Simulation summary

LC-ωPBE-D3(BJ)/SMD//B3LYP-D4 gives the aqueous cleavage of the Si-Si bond of SiF3-SiH2PH2 (a cluster model of phosphorus-doped silicon) by HF (associative attack at 1 molar etchant, with 3 more water molecules included explicitly) (remark: this method missed its lab check; the change with temperature is unreliable) a log10 of the pseudo-first-order Eyring rate constant per bond in s⁻¹ at 80 °C and 1 mol/L etchant of -6.5.
ωB97M-V/C-PCM//B3LYP-D4 gives the breaking of the Sn-O bond by aqueous F⁻ in tin silicate modeled as the cluster SnF3-OSi(OH)3 (plus 3 explicit H2O, etchant conc. 1 M, route beginning with attachment of the incoming group to the metal) (remark: this method missed its lab check; the change with temperature is unreliable; rough, as its top isn't a saddle; the metal has fewer neighbors than in many solids, so may react far more easily than its film; the metal may hold too few waters; ωB97M-V's barriers on metals are below measured ones; forms with a further bridge, which can be much lower, were left out) a log10 of the pseudo-first-order Eyring rate constant per bond in s⁻¹ at 80 °C and 1 mol/L etchant of 2.1.
r2SCAN-D4/SMD//B3LYP-D4 gives Ge(SiH3)2(OH)–SiH3 + H3O⁺(aq) (Ge–Si acid hydrolysis, SiGe cluster model) (adduct-free direct pathway, 1 M etchant, 3 added explicit waters) (remark: this method missed its lab check; the change with temperature is unreliable; probably too high, as the hydronium must stay beside the bond; ωB97M-V's barriers for Ge and SiGe are far above those from measured etch rates) a log10 of the pseudo-first-order Eyring rate constant per bond in s⁻¹ at 80 °C and 1 mol/L etchant of -14.5 and a log10 of the pseudo-first-order Eyring rate constant per bond in s⁻¹ at 160 °C and 1 mol/L etchant of -11.2.
ωB97M-V/C-PCM//B3LYP-D4 gives the aqueous oxidation of the Si-Ge bond of SiH2-Ge on an edge of a ten-atom cage cut from silicon and capped with H, as on a (100) face, with Si elsewhere (a cluster model of SiGe) by HO2⁻ (microsolvated by 3 additional H2O, c(etchant) = 1 mol/L, oxidation in multiple steps) (remark: this method missed its lab check; the change with temperature is unreliable; ωB97M-V's barriers for Ge and SiGe are far above those from measured etch rates) a log10 of the pseudo-first-order Eyring rate constant per bond in s⁻¹ at 80 °C and 1 mol/L etchant of 5.4.
r2SCAN-D4/SMD//B3LYP-D4 gives the aqueous cleavage of the Si-O bond of SiF-O at a bridgehead of the cage Si(OSiH2O)3SiH (a cluster model of SiO2) by HF2⁻ (associative attack at 1 molar etchant, with 3 more water molecules included explicitly) (remark: this method missed its lab check; the change with temperature is unreliable) a log10 of the pseudo-first-order Eyring rate constant per bond in s⁻¹ at 80 °C and 1 mol/L etchant of 4.9.
ωB97M-V/C-PCM//B3LYP-D4 predicts that the H2PO4⁻-assisted Si–O hydrolysis step in the aqueous etching of SiO2 (modeled by the SiF3-OSiH3 cluster) (associative attack at 1 molar etchant, with 3 more water molecules included explicitly) (remark: this method missed its lab check; the change with temperature is unreliable; another of the molecules may react from a side branch more easily) has a log10 of the pseudo-first-order Eyring rate constant per bond in s⁻¹ at 80 °C and 1 mol/L etchant of 5.7.
r2SCAN-D4/SMD//B3LYP-D4 predicts that the OH⁻-induced splitting of the Si–Si linkage in Si(SiH3)3-SiH3 (a molecular model of silicon) in water with N(CH3)4⁺ present (reactants plus 3 explicit H2O, preformed etchant complex conc. 1 M, associative mechanism) (remark: this method missed its lab check; the change with temperature is unreliable) has a log10 of the Eyring rate constant per bond (s⁻¹) at 80 °C and 1 M preassociated etchant of 1.7.
ωB97M-V/C-PCM//B3LYP-D4 predicts that the oxidation of the Si–Ge bond in the SiGe cluster model SiH2F-GeH3 by HO2⁻ in water (microsolvated by 3 additional H2O, c(etchant) = 1 mol/L, oxidation in multiple steps) (remark: this method missed its lab check; the change with temperature is unreliable; ωB97M-V's barriers for Ge and SiGe are far above those from measured etch rates) has a log10 of the pseudo-first-order Eyring rate constant per bond in s⁻¹ at 80 °C and 1 mol/L etchant of 7.3.
LC-ωPBE-D3(BJ)/SMD//B3LYP-D4 predicts that the GeH(GeH3)2-GeH3 germanium cluster model with its Ge-Ge bond oxidized by H2O2 and HF in aqueous solution (microsolvated by 3 additional waters, 1 M etchant with its components preassociated, oxidation in a single step) (remark: this method missed its lab check; the change with temperature is unreliable; B3LYP-D4 and ωB97M-V disagree, so the saddle may be misplaced; ωB97M-V's barriers for Ge and SiGe are far above those from measured etch rates) has a log10 of the Eyring rate constant per bond (s⁻¹) at 80 °C and 1 M preassociated etchant of -15.9.
DLPNO-CCSD(T)/CBS//B3LYP-D4 plus ωB97M-V/SMD solvation gives SiH2(SiH3)-SiH3 + H2O2 + H3O⁺ in water, oxidation at the Si-Si bond (cluster model of silicon) (microsolvated by 3 additional waters, 1 M etchant with its components preassociated, oxidation in a single step) (remark: this method missed its lab check; another saddle is lower in this method) a log10 of the Eyring rate constant per bond (s⁻¹) at 25 °C and 1 M preassociated etchant of -10.3.
r2SCAN-D4/SMD//B3LYP-D4 predicts that Si(OSiH3)(OH)2–OSiH3 + H3O⁺(aq) (Si–O acid hydrolysis, SiO2 cluster model) (1 additional explicit water molecule(s), etchant 1 mol/L, associative pathway) (remark: this method missed its lab check; the change with temperature is unreliable; with so few waters the barrier may be far off) has a log10 of the pseudo-first-order Eyring rate constant per bond in s⁻¹ at 80 °C and 1 mol/L etchant of -0.8 and a log10 of the pseudo-first-order Eyring rate constant per bond in s⁻¹ at 160 °C and 1 mol/L etchant of 0.2.
ωB97M-V/C-PCM//B3LYP-D4 predicts that the splitting of the Sn–N bond of SnF3-NHSn(OH)3 (a molecular model of the oxidised surface of tin nitride) on reaction with H3PO4 in water (plus 3 explicit H2O, etchant conc. 1 M, route beginning with attachment of the incoming group to the metal) (remark: this method missed its lab check; the change with temperature is unreliable; the metal has fewer neighbors than in many solids, so may react far more easily than its film; the metal may hold too few waters; ωB97M-V's barriers on metals are below measured ones; forms with a further bridge, which can be much lower, were left out) has a log10 of the pseudo-first-order Eyring rate constant per bond in s⁻¹ at 80 °C and 1 mol/L etchant of 0.8 and a log10 of the pseudo-first-order Eyring rate constant per bond in s⁻¹ at 160 °C and 1 mol/L etchant of 2.9.